DFT results

Compound & Space group & Theory & Result \\
\hline
nickel cobalt sulfide (NiCo5S8) & F-43m & r²SCAN & Ni-projected mean phonon frequency 190 cm^-1; Co-projected mean phonon frequency 231 cm^-1; S-projected mean phonon frequency 295 cm^-1 \\
VNiP & Pnma & r²SCAN & V-projected mean phonon frequency 224 cm^-1; Ni-projected mean phonon frequency 213 cm^-1; P-projected mean phonon frequency 346 cm^-1 \\
zinc tin sulfide (Zn2SnS4) & I-42m & r²SCAN & Zn-projected mean phonon frequency 145 cm^-1; Sn-projected mean phonon frequency 147 cm^-1; S-projected mean phonon frequency 256 cm^-1 \\
LaYO2Te & I4mm & r²SCAN & La-projected mean phonon frequency 137 cm^-1; Y-projected mean phonon frequency 168 cm^-1; O-projected mean phonon frequency 393 cm^-1; Te-projected mean phonon frequency 83 cm^-1 \\